r2SCAN predicts that LiZrON in P4/mmm has a volumetric mass density of 5.04 g/cm³, a ΔE vs. competing phases of 41 meV per atom and an E_coh of 6.01 eV/atom.